Simulation summary

layered hexagonal (held flat) AlN with Ca on 25% of the cation sites and Ti on 25% of the cation sites, stress-free, one quasi-random Al24Ca12Ti12N48 cell / DFT-r2SCAN (remark: not checked against measurements) / energy difference from the wurtzite phase, E − E_wurtzite 147.4 meV per formula unit
zinc blende AlN with Zn on 4.17% of the cation sites and Hf on 4.17% of the cation sites, stress-free, one quasi-random Al44Zn2Hf2N48 cell / DFT-PBEsol (remark: not checked against measurements) / energy difference from the wurtzite phase, E − E_wurtzite 55.0 meV per formula unit
sphalerite-type GaN with Zn and Si occupying 8.33% and 8.33% of the cation sublattice, respectively, relaxed lattice parameters and positions (zero stress), one Ga40Zn4Si4N48 SQS, no configurational averaging / r2SCAN+rVV10 (remark: not checked against measurements) / energy difference from the wurtzite phase, E − E_wurtzite -14.2 meV per formula unit
B1-phase Al0.83Sc0.17N with Y occupying 16.7% of cation sites, relaxed lattice parameters and positions (zero stress), one Al32Sc8Y8N48 SQS, no configurational averaging / DFT (LDA) (remark: the same calculation in r2SCAN+rVV10 missed its lab check) / energy difference from the wurtzite phase, E − E_wurtzite 111.6 meV per formula unit
ytterbium-doped zinc blende GaN, 25 at.% on the cation sublattice, relaxed lattice parameters and positions (zero stress), one Ga36Yb12N48 SQS, no configurational averaging / DFT-r2SCAN (remark: not checked against measurements) / energy difference from the wurtzite phase, E − E_wurtzite 68.7 meV per formula unit
layered hexagonal Al0.75Sc0.25N kept flat, O substituting on 12.5% of the anion sites, with vacancies on 4.17% of the cation sites compensating, relaxed lattice parameters and positions (zero stress), one Al34Sc12N42O6 SQS, no configurational averaging / DFT-r2SCAN (remark: not checked against measurements) / energy difference from the wurtzite phase, E − E_wurtzite 124.0 meV per formula unit
rock salt ZnO with Mg on 50% of the cation sites, stress-free, one quasi-random Zn24Mg24O48 cell / r2SCAN+rVV10 (remark: this method missed its lab check) / energy difference from the wurtzite phase, E − E_wurtzite -59.8 meV per formula unit
rock salt AlN with Sc on 16.7% of the cation sites, stress-free, one quasi-random Al40Sc8N48 cell / DFT (LDA) (remark: the same calculation in r2SCAN+rVV10 missed its lab check) / energy difference from the wurtzite phase, E − E_wurtzite 89.7 meV per formula unit
Dy-doped layered hexagonal AlN (8.33% of cation sites, layers held flat), relaxed lattice parameters and positions (zero stress), one Al44Dy4N48 SQS, no configurational averaging / HSE06 on r2SCAN+rVV10 geometries (remark: not checked against measurements) / energy difference from the wurtzite phase, E − E_wurtzite 220.5 meV per formula unit
(Hf, C)-codoped AlN in the layered hexagonal structure (buckling fixed at zero, 4.17% cation and 4.17% anion substitution, respectively), relaxed lattice parameters and positions (zero stress), one Al46Hf2C2N46 SQS, no configurational averaging / DFT-r2SCAN (remark: not checked against measurements) / energy difference from the wurtzite phase, E − E_wurtzite 208.2 meV per formula unit
scandium-doped zinc blende GaN, 25 at.% on the cation sublattice, relaxed lattice parameters and positions (zero stress), one Ga36Sc12N48 SQS, no configurational averaging / DFT-PBEsol (remark: not checked against measurements) / energy difference from the wurtzite phase, E − E_wurtzite 55.3 meV per formula unit
scandium-doped zinc blende GaN, 16.7 at.% on the cation sublattice, relaxed lattice parameters and positions (zero stress), one Ga40Sc8N48 SQS, no configurational averaging / DFT-r2SCAN (remark: not checked against measurements) / energy difference from the wurtzite phase, E − E_wurtzite 28.1 meV per formula unit
rock salt GaN with Sc on 41.7% of the cation sites, stress-free, one quasi-random Ga28Sc20N48 cell / DFT-r2SCAN (remark: the same calculation in r2SCAN+rVV10 missed its lab check) / energy difference from the wurtzite phase, E − E_wurtzite 292.0 meV per formula unit
zinc-blende phase of AlN in which magnesium substitutes for 2.08% of the cations and oxygen for 2.08% of the anions, relaxed lattice parameters and positions (zero stress), one Al47MgN47O SQS, no configurational averaging / DFT-r2SCAN (remark: not checked against measurements) / energy difference from the wurtzite phase, E − E_wurtzite 50.1 meV per formula unit
Er-doped layered hexagonal AlN (50% of cation sites, layers held flat), relaxed lattice parameters and positions (zero stress), one Al24Er24N48 SQS, no configurational averaging / HSE06 on r2SCAN+rVV10 geometries (remark: not checked against measurements) / energy difference from the wurtzite phase, E − E_wurtzite 140.9 meV per formula unit
zinc blende Al0.83Sc0.17N with La on 8.33% of the cation sites, stress-free, one quasi-random Al36Sc8La4N48 cell / DFT (LDA) (remark: not checked against measurements) / energy difference from the wurtzite phase, E − E_wurtzite 67.8 meV per formula unit
cubic rocksalt (B1) AlN with magnesium and zirconium substituting 25% and 25% of the cations, respectively, relaxed lattice parameters and positions (zero stress), one Al24Mg12Zr12N48 SQS, no configurational averaging / r2SCAN+rVV10 (remark: this method missed its lab check) / energy difference from the wurtzite phase, E − E_wurtzite 47.8 meV per formula unit
zinc blende Ga0.75Sc0.25N with Lu on 12.5% of the cation sites, stress-free, one quasi-random Ga30Sc12Lu6N48 cell / DFT-PBEsol (remark: not checked against measurements) / energy difference from the wurtzite phase, E − E_wurtzite 66.2 meV per formula unit
Sc-doped layered hexagonal GaN (20.8% of cation sites, layers held flat), relaxed lattice parameters and positions (zero stress), one Ga38Sc10N48 SQS, no configurational averaging / HSE06 on r2SCAN+rVV10 geometries (remark: not checked against measurements) / energy difference from the wurtzite phase, E − E_wurtzite 310.9 meV per formula unit
layered hexagonal (held flat) GaN with Sc on 12.5% of the cation sites, stress-free, one quasi-random Ga42Sc6N48 cell / DFT-r2SCAN (remark: not checked against measurements) / energy difference from the wurtzite phase, E − E_wurtzite 381.7 meV per formula unit
zinc blende GaN with Ca on 25% of the cation sites and Zr on 25% of the cation sites, stress-free, one quasi-random Ga24Ca12Zr12N48 cell / DFT (LDA) (remark: not checked against measurements) / energy difference from the wurtzite phase, E − E_wurtzite 105.9 meV per formula unit
lanthanum-doped zinc blende AlN, 4.17 at.% on the cation sublattice, relaxed lattice parameters and positions (zero stress), one Al46La2N48 SQS, no configurational averaging / DFT-PBEsol (remark: not checked against measurements) / energy difference from the wurtzite phase, E − E_wurtzite 49.8 meV per formula unit
column-ordered B-substituted AlN (16.7% of cations, whole columns along c) in the layered hexagonal structure with the buckling fixed at zero, relaxed lattice, Al40B8N48 simulation cell / DFT-r2SCAN (remark: not checked against measurements) / energy difference from the wurtzite phase, E − E_wurtzite 397.3 meV per formula unit
rs-AlN doped with 8.33 cation% Ca and 8.33 anion% O, relaxed lattice parameters and positions (zero stress), one Al44Ca4N44O4 SQS, no configurational averaging / DFT-PBEsol (remark: the same calculation in r2SCAN+rVV10 missed its lab check) / energy difference from the wurtzite phase, E − E_wurtzite 220.0 meV per formula unit
cubic rocksalt (B1) GaN with magnesium and tantalum substituting 33.3% and 16.7% of the cations, respectively, relaxed lattice parameters and positions (zero stress), one Ga24Mg16Ta8N48 SQS, no configurational averaging / HSE06 on r2SCAN+rVV10 geometries (remark: the same calculation in r2SCAN+rVV10 missed its lab check) / energy difference from the wurtzite phase, E − E_wurtzite 252.3 meV per formula unit
AlN:Zn (rock salt, 12.5 cation% Zn, 4.17% of N sites vacant for charge compensation), relaxed lattice parameters and positions (zero stress), one Al42Zn6N46 SQS, no configurational averaging / DFT (LDA) (remark: the same calculation in r2SCAN+rVV10 missed its lab check) / energy difference from the wurtzite phase, E − E_wurtzite 238.1 meV per formula unit
zinc blende GaN with In on 16.7% of the cation sites, stress-free, one quasi-random Ga40In8N48 cell / HSE06 on r2SCAN+rVV10 geometries (remark: not checked against measurements) / energy difference from the wurtzite phase, E − E_wurtzite 20.1 meV per formula unit
B1-phase Al0.67Sc0.33N with La occupying 8.33% of cation sites, relaxed lattice parameters and positions (zero stress), one Al28Sc16La4N48 SQS, no configurational averaging / DFT-PBEsol (remark: the same calculation in r2SCAN+rVV10 missed its lab check) / energy difference from the wurtzite phase, E − E_wurtzite 150.2 meV per formula unit
Y-doped layered hexagonal GaN (41.7% of cation sites, layers held flat), relaxed lattice parameters and positions (zero stress), one Ga28Y20N48 SQS, no configurational averaging / DFT (LDA) (remark: not checked against measurements) / energy difference from the wurtzite phase, E − E_wurtzite 165.0 meV per formula unit
AlN:Mg,Zr (16.7 and 16.7 cat%, respectively), layered hexagonal structure with the layers fixed flat, relaxed lattice parameters and positions (zero stress), one Al32Mg8Zr8N48 SQS, no configurational averaging / DFT-r2SCAN (remark: not checked against measurements) / energy difference from the wurtzite phase, E − E_wurtzite 111.4 meV per formula unit
scandium-doped zinc blende AlN, 50 at.% on the cation sublattice, relaxed lattice parameters and positions (zero stress), one Al24Sc24N48 SQS, no configurational averaging / DFT-r2SCAN (remark: not checked against measurements) / energy difference from the wurtzite phase, E − E_wurtzite 164.0 meV per formula unit
GaN:Zn,Ta (16.7 and 8.33 cat%, respectively), layered hexagonal structure with the layers fixed flat, relaxed lattice parameters and positions (zero stress), one Ga36Zn8Ta4N48 SQS, no configurational averaging / r2SCAN+rVV10 (remark: not checked against measurements) / energy difference from the wurtzite phase, E − E_wurtzite 372.1 meV per formula unit